Simulation summary

triclinic AlGa₃S₂SeTe [P1] (P1 order with 0% unlike pairs) was studied in HSE06+D3, where its calculated E_gap equals 1.92 eV.

rhombohedral C₃Ge₄PbSi₆ [R3m] was studied in SOGGA (remark: doubtful: it includes the strain energy of another functional's geometry), where its E_f equals 0.42 eV atom⁻¹.

Within DFT-HSE06, schneiderhöhnite (As₅Fe₄O₁₃) (remark: not the ground state; doubtful: the result may owe much to the strain of another method's geometry) is found to have a calculated E_gap of 0.87 eV.

monoclinic C₄H₉NO₄Se [Pc] (at 1.5 GPa) was studied in HSE06+D3(BJ), where its calculated minimum direct energy gap equals 5.245 eV and its orientationally averaged effective hole mass (harmonic average) equals 1.871 m_0.